[r²SCAN+rVV10] Si(100) 2×1 with both atoms of every dimer bearing one H, etch step (*Si)2(*SiH)SiCl + Cl2(g) → (*Si)2SiCl2 + *SiHCl (Cl2 breaking the Si-Si dimer bond), 1.18 nm² cell (remark: not checked against measurements): ΔE_ads before reaction (negative if bound) = -0.26 eV, ΔE from the separated reactants to the product = -3.40 eV
[rev-vdW-DF2//r²SCAN+rVV10] a-SiO2 with 2.1 OSiMe3/nm² and 2.1 OH/nm², etch step (*O)3Si(OSi(CH3)3) + HCl(g) → (*O)2SiCl(OSi(CH3)3) + *OH (HCl breaking the Si-O back bond), at the Si that starts bonded to O at 1.59, O at 1.61, O at 1.65 and O at 1.65 Å, whose 1.65 Å bond breaks, 1.45 nm² cell (remark: not checked against measurements; one patch of a glass that a learned potential made; one site of one small amorphous model): ΔE_ads prior to reaction (< 0 when bound) = -0.36 eV, reaction energy ΔEr (product relative to isolated reactants) = -0.92 eV